We ran r²SCAN+SOC on Cs3AcTa2O8 (space group #164) and found that its valence spin splitting is 0.00 meV, its valence spin splitting coefficient α is 0.00 eV Å, its conduction spin splitting is 0.00 meV and its conduction spin splitting coefficient α is 0.00 eV Å.

We ran r²SCAN+SOC on C5H7NO5S (space group P21/c) and found that its valence spin splitting is 0.00 meV, its valence spin splitting coefficient α is 0.00 eV Å, its conduction spin splitting is 0.00 meV and its conduction spin splitting coefficient α is 0.00 eV Å.

We ran r²SCAN+SOC on LiPb2BiO4 (space group #59) and found that its valence spin splitting is 0.00 meV, its valence spin splitting coefficient α is 0.00 eV Å, its conduction spin splitting is 0.00 meV and its conduction spin splitting coefficient α is 0.00 eV Å.

When Cs2Rb3AuP2 (space group #194) is calculated with r²SCAN+SOC, the valence spin splitting is 0.00 meV, the valence spin splitting coefficient α is 0.00 eV Å, the conduction spin splitting is 0.00 meV and the conduction spin splitting coefficient α is 0.00 eV Å.

We ran r²SCAN+SOC on NaInSeS (space group I212121) and found that its valence spin splitting is 5 meV, its valence spin splitting coefficient α is 0.12 eV Å and its conduction spin splitting is 0.00 meV.

We ran r²SCAN+SOC on BaTaF7 (space group #14) and found that its valence spin splitting is 0.00 meV, its valence spin splitting coefficient α is 0.00 eV Å, its conduction spin splitting is 0.00 meV and its conduction spin splitting coefficient α is 0.00 eV Å.

When NaLaSiS4 (space group P21) is calculated with r²SCAN+SOC, the valence spin splitting is 11 meV and the conduction spin splitting is 1 meV.

When Ca8Bi4H2O (space group #139) is calculated with r²SCAN+SOC, the valence spin splitting is 0.00 meV, the valence spin splitting coefficient α is 0.00 eV Å, the conduction spin splitting is 0.00 meV and the conduction spin splitting coefficient α is 0.00 eV Å.